Calculated properties

InAl3As4 [P-43m], B substitutional on As (BAs), atomically ordered alloy, each species in equilibrium with its pure elemental phase by hybrid DFT (HSE06) (remark: not checked against measurements) → formation energy with Fermi level in mid gap 3.03 eV, most stable charge with Fermi level in mid gap -2 e, formation energy with Fermi level at valence band top (charge 0) 4.03 eV, formation energy with Fermi level at valence band top (charge -2) 5.18 eV
GaAlSb2 [P-4m2], I substitutional on Sb (ISb), atomically ordered alloy, each species in equilibrium with its pure elemental phase by r2SCAN+rVV10 with HSE06 band edges (remark: not checked against measurements) → formation energy with Fermi level in mid gap 1.23 eV, most stable charge with Fermi level in mid gap 2 e
2H-molybdenum(IV) selenide [P6_3/mmc], Pb substitutional on Mo (PbMo), atoms exchanged with reservoirs of the pure elements by rev-vdW-DF2 with HSE06 band edges (remark: not checked against measurements) → formation energy with Fermi level in mid gap 5.03 eV, most stable charge with Fermi level in mid gap -1 e
cubic cadmium(II) sulfide [F-43m], Au interstitial (Au_i), atoms exchanged with reservoirs of the pure elements by rev-vdW-DF2 with HSE06 band edges (remark: a lower state may be missing; not checked against measurements) → formation energy with Fermi level in mid gap 1.14 eV, most stable charge with Fermi level in mid gap 1 e
MgZn3Se4 [P-43m], Sb substitutional on Mg (SbMg), atomically ordered alloy, each species in equilibrium with its pure elemental phase by hybrid DFT (HSE06) (remark: not checked against measurements) → formation energy with Fermi level in mid gap 3.84 eV, most stable charge with Fermi level in mid gap 1 e, formation energy with Fermi level at valence band top (charge +3) 1.75 eV, formation energy with Fermi level at valence band top (charge +2) 1.92 eV, formation energy with Fermi level at valence band top (charge +1) 2.52 eV, formation energy with Fermi level at valence band top (charge 0) 4.59 eV
ferroelectric lithium metatantalate [R3c], B substitutional on O (BO), atoms exchanged with reservoirs of the pure elements by hybrid DFT (HSE06) (remark: an unsure finite-size correction; not checked against measurements) → formation energy with Fermi level in mid gap 0.44 eV
GaAl7N8 [Cm], Au interstitial (Au_i), atomically ordered alloy, each species in equilibrium with its pure elemental phase by r2SCAN with HSE06 band edges (remark: a lower state may be missing; not checked against measurements) → formation energy with Fermi level in mid gap 8.24 eV, most stable charge with Fermi level in mid gap 1 e
zirconium(IV) silicate [I4_1/amd], Ga substitutional on Si (GaSi), atoms exchanged with reservoirs of the pure elements by rev-vdW-DF2 with HSE06 band edges (remark: not checked against measurements) → formation energy with Fermi level in mid gap 3.87 eV, most stable charge with Fermi level in mid gap -1 e
Bi3SbTe6 [R-3m], I on Te's site, an ordered alloy, on the 3a site with 6 Bi neighbours at a mean 3.26 Å, with the pure elements as reservoirs by hybrid DFT (HSE06) (remark: not checked against measurements) → formation energy with Fermi level in mid gap -0.08 eV, most stable charge with Fermi level in mid gap 1 e, formation energy with Fermi level at valence band top (charge +1) -0.44 eV
Zn4SeS3 [P-43m], N substitutional on Se (NSe), atomically ordered alloy, each species in equilibrium with its pure elemental phase by r2SCAN with HSE06 band edges (remark: not checked against measurements) → formation energy with Fermi level in mid gap 2.24 eV, most stable charge with Fermi level in mid gap -1 e
InAl3P4 [P-43m], Co substitutional on In (CoIn), atomically ordered alloy, each species in equilibrium with its pure elemental phase by hybrid DFT (HSE06) (remark: a hybrid suits this metal reservoir poorly; not checked against measurements) → formation energy with Fermi level in mid gap 0.40 eV, most stable charge with Fermi level in mid gap -1 e, formation energy with Fermi level at valence band top (charge +1) 1.24 eV, formation energy with Fermi level at valence band top (charge 0) 1.30 eV, formation energy with Fermi level at valence band top (charge -1) 1.60 eV
zinc-blende gallium(III) antimonide [F-43m], Pb substitutional on Ga (PbGa), atoms exchanged with reservoirs of the pure elements by rev-vdW-DF2 with HSE06 band edges (remark: an unsure finite-size correction; not checked against measurements) → formation energy with Fermi level in mid gap 1.39 eV, most stable charge with Fermi level in mid gap 1 e
alpha-antimony tritelluride, Pt interstitial (Pt_i), atoms exchanged with reservoirs of the pure elements by rev-vdW-DF2 with HSE06 band edges (remark: an unsure finite-size correction; a lower state may be missing; not checked against measurements) → formation energy with Fermi level in mid gap 0.69 eV, most stable charge with Fermi level in mid gap 0.00 e
MgZnO2 [Pmc2_1], Ca substitutional on Mg (CaMg), atomically ordered alloy, each species in equilibrium with its pure elemental phase by rev-vdW-DF2 with HSE06 band edges (remark: not checked against measurements) → formation energy with Fermi level in mid gap 0.01 eV, most stable charge with Fermi level in mid gap 0.00 e
InAlP2 [P-4m2], Se on P's site, with the pure elements as reservoirs by r2SCAN with HSE06 band edges (remark: not checked against measurements) → formation energy with Fermi level in mid gap -0.29 eV, most stable charge with Fermi level in mid gap 1 e
stibnite Sb2S3 [Pnma], Sn on S's site, on the 4c site with 3 Sb neighbours at a mean 2.75 Å, with the pure elements as reservoirs by hybrid DFT (HSE06) (remark: not checked against measurements) → formation energy with Fermi level in mid gap 1.53 eV, most stable charge with Fermi level in mid gap 0.00 e, formation energy with Fermi level at valence band top (charge +4) -1.97 eV, formation energy with Fermi level at valence band top (charge 0) 1.53 eV, formation energy with Fermi level at valence band top (charge -2) 4.37 eV